Calculated properties

formula  system  functional  remark  harmonic vibrational frequency [cm-1]
α-cristobalite SiO2(101) slab bearing 4.9 single silanols (≡Si-OH) per square nanometer of surface  gain peak (mostly the O-H stretch of OH bonded to Si; the higher in wavenumber of 2 such) in the infrared difference spectrum (after less before, reacting groups only, field normal to the surface, 20 cm-1 line width) of the step O-SiMe3* + Al2Me6 → O-Al2Me5* + SiMe4 (earlier: SiMe3(NMe2) binds at O-H and loses NMe2 as HNMe2), simulation cell of 1.6 nm²  r2SCAN+rVV10  such values missed their lab check in r2SCAN+rVV10; the product may have lower forms  3844